Calculated properties

Calculations on ZnGaAlTeSe$_{3}$ (P1) with r2SCAN and r2SCAN+rVV10 (remark: signs depend on the cell's orientation) yield a linear electro-optic coefficient r$_{13}$ of 0.14 pm/V, a linear electro-optic coefficient r$_{33}$ of -0.13 pm/V, a linear electro-optic coefficient r$_{61}$ of -0.04 pm/V, a linear electro-optic coefficient r$_{32}$ of 0.03 pm/V, a linear electro-optic coefficient r$_{43}$ of -0.01 pm/V and a linear electro-optic coefficient r$_{12}$ of -0.01 pm/V. Calculations on holes in tetragonal SrSnO3 (I4/mcm) with r2SCAN + SOC yield a Seebeck coefficient α for a doping density of 1e+18/cm³ at 300 K of 743 μV K⁻¹, a Seebeck coefficient α for a doping density of 1e+19/cm³ at 300 K of 544 μV K⁻¹, a Seebeck coefficient α for a doping density of 1e+20/cm³ at 300 K of 346 μV K⁻¹ and a Seebeck coefficient α for a doping density of 1e+21/cm³ at 300 K of 154 μV K⁻¹. With r2SCAN, we obtain for BaMgF$_{4}$ (Cmc2$_{1}$) a s$_{11}$(0 K) of 11.2 1/TPa, a s$_{22}$(0 K) of 14.6 1/TPa, a s$_{33}$(0 K) of 15.2 1/TPa, a s$_{12}$(0 K) of -2.54 1/TPa, a s$_{13}$(0 K) of -6.69 1/TPa and a s$_{23}$(0 K) of -2.37 1/TPa. Calculations on SiC (P6$_{3}$mc) with r2SCAN yield a powder d$_{eff}$ of 5.98 pm/V, a maximum second-order NLO coefficient d for co-polarized fundamental and SH waves of 10.0 pm/V and a Miller coefficient of 0.034 pm/V. Calculations on rock-salt HfN with r2SCAN yield a highest phonon energy ħω_max of 66 meV. With r2SCAN + SOC, we obtain for electrons in Sc2W3O12 (Pbcn) a Seebeck coefficient α for a doping density of 1e+18/cm³ at 600 K of -692 μV K⁻¹, a Seebeck coefficient α for a doping density of 1e+19/cm³ at 600 K of -493 μV K⁻¹, a Seebeck coefficient α for a doping density of 1e+20/cm³ at 600 K of -296 μV K⁻¹ and a Seebeck coefficient α for a doping density of 1e+21/cm³ at 600 K of -110 μV K⁻¹. With r2SCAN, we obtain for La$_{2}$GeO$_{4}$(CO$_{3}$) (P$\bar{1}$) (calculated at 600 K) a phonon thermal conductivity of 1.4 W/(m K), a κ$_{L}$ (isotopically pure) of 1.4 W/(m K), a lattice contribution to the thermal conductivity with 100 nm grains of 1.3 W/(m K), a lattice component of thermal diffusivity of 0.50 mm²/s, a volumetric heat capacity at constant volume of 2.74 MJ/(m³ K) and an anharmonic phonon line width in % of frequency (heat-capacity-weighted average) of 5.6. With r2SCAN, we obtain for ZnBe$_{3}$O$_{4}$ (I$\bar{4}$2m) (calculated at 600 K) a frequency below which phonons contribute 50% of κ$_{L}$ of 119 cm-1 and a frequency below which phonons contribute 90% of κ$_{L}$ of 475 cm-1. Calculations on Nd$_{2}$Cu$_{2}$O$_{5}$ (Pbam) (calculated at 300 K) with r2SCAN yield a 50% quantile of the κ$_{L}$-weighted phonon frequency distribution for a 100 nm grain size of 78 cm-1 and a 90% quantile of the κ$_{L}$-weighted phonon frequency distribution for a 100 nm grain size of 313 cm-1. Calculations on SmCuSb$_{2}$ (P4/nmm) with r2SCAN yield a Drude plasma frequency in the a direction of 6.0 eV and a plasma energy along the c axis of 2.0 eV. Calculations on MgGa$_{2}$Te$_{2}$Se$_{2}$ (P1) (calculated at 300 K) with r2SCAN+rVV10 yield a frequency below which phonons contribute 50% of κ$_{L}$ of 33 cm-1 and a frequency below which phonons contribute 90% of κ$_{L}$ of 75 cm-1. With HSE06, we obtain for CdPt$_{3}$O$_{6}$ (Cmmm) an optical dielectric constant of 8.06, a refractive index n of 2.84, a birefringence magnitude of 0.387, a reflectivity below the band gap of 0.229 and an electronic polarizability α$_{e}$ of 19.7 Å³ per formula unit.